First-principles data

Calculations on tetragonal molybdenum monoboride with MACE-MPA-0 (machine-learned potential) (remark: without LO-TO splitting) yield a highest zone-center phonon frequency of 640 cm-1.
Calculations on ordered Hf0.75Ti0.25O2 (I-42m) with HSE06 hybrid DFT (remark: without LO-TO splitting) yield a highest zone-center phonon frequency of 768 cm-1.
Calculations on Mg4AlSn (P4/mmm) with rVV10 yield a lowest optical phonon at the zone centre (negative if imaginary) of 87.24 cm⁻¹.
With HSE06 hybrid DFT, we obtain for TiSi2C3 (P3m1) (using the TaSi2C3 cell parameters) a calculated band gap of 1.77 eV.
With TASK, we obtain for Sr2ScAgO4 (P4/mmm) a hole mass (harmonic mean over directions) of 0.971 m_e.
Calculations on Ba3Ga3Ge2SbO14 (P321) with MACE-MPA-0 (machine-learned potential) yield a bulk modulus of 88 GPa.
With r2SCAN meta-GGA, we obtain for TiVMo6 (P4/mmm) a resistivity from phonons at 300 K (in the basal plane) of 6.090 μΩ cm, a resistivity from phonons at 300 K (along c) of 5.963 μΩ cm, an electron-phonon coupling constant λ of 0.286 and an electrons' mean free path at 300 K of 13.66 nm.
With PET-MAD-S 1.6 (machine-learned potential), we obtain for ordered Ba0.5Sr0.5SnN2 (I-4) (+0.5% uniaxial strain parallel to [110]) an energy relative to the unstrained cell of 0.002 meV/atom and a uniaxial stress, positive in tension of 0.075 GPa.
Calculations on SrPbCu2P2 (P-3m1) with DFT-LDA yield a density of states within about 0.2 eV of the Fermi level of 0.282 states/eV per atom.
Calculations on NiAu2CuSn2 (Immm) with HSE06 hybrid DFT (remark: without LO-TO splitting) yield a highest zone-center phonon frequency of 188 cm-1.
With TM, we obtain for TiSn2S3Se3 (P3m1) a mean electron effective mass of 0.75 m_e.
With GGA-PBEsol, we obtain for NiInSn (Ima2) (on the lattice of AgInSn) (remark: without LO-TO splitting) a highest zone-center phonon frequency of 104 cm-1.
With EAM (force field), we obtain for TaCo2Al (Fm-3m) (-2.25% biaxial strain in the (001) plane) an energy relative to the unstrained cell of -3.332 meV/atom and a mean in-plane stress, positive in tension of 2.025 GPa.
With HSE06 hybrid DFT, we obtain for MgGeAsP (I212121) (remark: doubtful: it includes the strain energy of another functional's geometry) an energy of mixing from MgGeP2 and MgGeAs2 in the I-42d structure of 4.925 meV/atom.
With MACE-MPA-0 (machine-learned potential), we obtain for ordered SrS0.2Se0.8 (I4/mmm) a bulk modulus of 43 GPa.
Calculations on CdSb2 (P43212) with r²SCAN+D3(BJ) yield a mean electron effective mass of 0.12 m_e.